Simulation summary

the reaction CH3CH2I* → CH3CHI* + H* on Mo(110) precovered with 10.7 F per nm², 1.12 nm² cell by optB88-vdW//rev-vdW-DF2 (remark: not checked against measurements; the layer rearranges into a higher form than its reference, and a lower one may exist; an adsorbed state may be short-lived; the layer has a lower arrangement that the search missed) => ΔE_rxn (species adsorbed separately) 0.21 eV
one adsorbed In atom on the bare (110) surface of RuAl, without surface reaction by RPBE (remark: the same calculation in r2SCAN+rVV10 missed its lab check) => binding energy relative to the free atom (positive = bound) 2.70 eV